Simulation summary

When NaYBr4 [P2/m] is calculated with PBE, the compression modulus is 4 GPa.